When Ca2In3Sn3 in Pmmm is calculated with DFT-r2SCAN, the density is 6.18 g cm⁻³, the signed distance to the hull of all other phases (positive above) is 42 meV/atom, the atomisation energy per atom is 3.04 eV per atom and the electronic DOS g(EF) is 0.48 per eV per atom.
We ran r2SCAN+rVV10 on zinc blende InSb and found that its density is 5.67 g cm⁻³, its signed distance to the hull of all other phases (positive above) is -183 meV/atom and its atomisation energy per atom is 2.92 eV per atom. Experimentally, it has a density of 5.7751 g/cm³ (zincblende, 300 K) and a cohesive energy of 542 kJ/mol, or 2.81 eV per atom (heats of formation).